Computed values

At the r2SCAN with spin–orbit coupling level, MnPt₃Al₂ (Imma, orthorhombic) shows a MAE/V of 3.36 MJ/m³ and a MAE of 1.8 meV per magnetic atom. At the r2SCAN level, EuNi2Cu3 (P6/mmm) shows an absorptive part of the interband relative permittivity at 0.5 eV of 79, an absorptive part of the interband relative permittivity at 0.75 eV of 62, an absorptive part of the interband relative permittivity at 1 eV of 41, an absorptive part of the interband relative permittivity at 1.25 eV of 27, an absorptive part of the interband relative permittivity at 1.5 eV of 23 and an absorptive part of the interband relative permittivity at 2 eV of 16. According to r2SCAN, Ir₃Te₂Se₆ (R3̄, rhombohedral) has an unscreened Drude plasma frequency ħω_p of 2.36 eV, a minimum unscreened plasma energy over polarizations of 1.71 eV, a first (lowest) plasmon energy of 21.50 eV, an α_s (opaque sample) of 59 %, a luminous transmittance T_lum for a 10 nm thin film of 30 % and a width of the hyperbolic region of 0.00 eV. According to r2SCAN, LiPa2TaO8 (Cmmm) has a hole effective mass along b of 0.75 m0, a c-axis hole mass m_h,c of 4.3 m0 and an a-axis hole effective mass of 18 m0.